Calculated properties

| formula | case | method | remark | ¹¹⁵In NQCC (C_Q) [MHz] |
|---|---|---|---|---|
| low-density a-InGaZnO4 model with ρ = 4.75 g·cm⁻³ | In atom (bonded to 4 O at 2.03 to 2.25 Å), defect-free quenched configuration #3 | LAK on r2SCAN geometries | such values missed their lab check, which had only other elements; a learned potential made the glass | 377 |